Q: What does PBEsol+SOC give for NiAs-type ScTe [P63/mmc] (remark: doubtful)?
A: The average Fermi velocity is 2.847 10⁵ m/s.

Q: What does DFT-LDA give for ScWB2 [Amm2] (on the lattice of TiWB2) (remark: doubtful)?
A: The average Fermi velocity is 5.040 10⁵ m/s.

Task: estimate the HSEsol result for α-Ti [P63/mmc, hexagonal] (+6.75% [0001]/[11-20] shear strain).
Answer: average Fermi velocity 4.431 10⁵ m/s

Task: estimate the HSE06 hybrid DFT result for LuBi [Pm-3m, cubic] (remark: doubtful).
Answer: average Fermi velocity 5.843 10⁵ m/s

Q: What does DFT (PBEsol) give for L12 FePd3 (P = 2.5 GPa) (remark: doubtful)?
A: The average Fermi velocity is 2.744 10⁵ m/s.

Task: estimate the DFT (PBEsol) result for Fe2AsI [R3m, rhombohedral].
Answer: average Fermi velocity 2.100 10⁵ m/s, near-EF spin polarization 9.78 % and largest local magnetic moment (spin contribution) 2.208 Bohr magnetons

Task: estimate the r2SCAN meta-GGA result for CaAl2 [R-3m, rhombohedral] (remark: doubtful).
Answer: average Fermi velocity 7.748 10⁵ m/s

Task: estimate the r2SCAN meta-GGA result for CdSb2 [P-3m1, trigonal] (remark: doubtful).
Answer: average Fermi velocity 8.116 10⁵ m/s